DFT results

Q: What does r2SCAN with spin-orbit coupling, by independent particles and with the shift to HSE06's gap, at 589 nm give for Ag3CuIr4(SO4)8 (C2/m) (gap: HSE06, wavelength: 589, thickness: 500)?
A: The refractive index at 589 nm, if that lies below the direct gap with spin-orbit coupling is 1.94 and the birefringence at 589 nm, if that lies below the direct gap with spin-orbit coupling is 0.154.